DFT results

rev-vdW-DF2 gives the reaction RhF3* → RhF2* + F* on Al/Rh-terminated RhAl(110) a Rh–F distance in the transition state, breaking bond of 2.15 Å, a magnitude of the TS imaginary frequency with the slab atoms held fixed of 60 1/cm, a net charge on the adsorbate at the saddle point (Bader partitioning) of -1.65 e and a ΔZPE‡ (forward) of -0.03 eV.
rev-vdW-DF2 predicts that the reaction RhF* → Rh* + F* on Rh(111) has a Rh–F distance in the transition state, breaking bond of 3.62 Å, a magnitude of the TS imaginary frequency with the slab atoms held fixed of 78 1/cm, a net charge on the adsorbate at the saddle point (Bader partitioning) of -0.55 e and a ΔZPE‡ (forward) of -0.02 eV.